GGA-PBE gives Br$_{2}$Cs$_{3}$O$_{2}$Rb$_{3}$ (space group Fmmm, no. 69) (remark: doubtful: the cell and its end members may not have kept one structure) a ΔH$_{mix}$ relative to Rb$_{3}$OBr (Pm-3m) and Cs$_{3}$OBr (Pm-3m) of 2.081 meV atom⁻¹.